Q: What does r2SCAN+rVV10 give for the reaction O-H* + Ru(C6H6)(chd) → O-Ru(C6H6)(chd·H)* (Ru(C6H6)(chd) = (benzene)(1,3-cyclohexadiene)ruthenium) at a full inhibitor layer of (dimethylamino)trimethylsilane (bound by SiMe3(NMe2) + H* → SiC3H9* + C2H7N; 0.7 per nm²) on methylated a-SiO2 (SiOCH model) with 2.8 Si-CH3 and 1.4 OH per nm² (A = 1.45 nm² per cell) (remark: not checked against measurements; one patch of a glass that a learned potential made; the slab may have a lower form)?
A: The ΔETS (vs. separated reactants) is 1.02 eV, the ETS − EIS, with the adsorbed state as initial state (IS) is 1.65 eV, the shift of the transition-state energy by the inhibitor, inhibited less uninhibited surface, each at its best site is 0.82 eV and the reaction energy before product desorption, relative to the separated reactants is -0.12 eV.

Task: estimate the rev-vdW-DF2 result for the reaction Ti(N(CH3)2)2Cl2(g) + 13 AlH(CH3)2(g) → Al3Ti(s) + 2 Al(N(CH3)2)(CH3)2(g) + 6 Al(CH3)3(g) + 2 Al(CH3)2Cl(g) + 13/2 H2(g) (remark: this method missed its lab check, putting depositions too far uphill).
Answer: ΔE_rxn (electronic) -6.90 eV, Gibbs free energy of reaction at 200 °C and 1 bar partial pressure of each gas -6.68 eV, Gibbs free energy of reaction at 300 °C and 1 bar partial pressure of each gas -6.70 eV and Gibbs free energy of reaction at 400 °C and 1 bar partial pressure of each gas -6.72 eV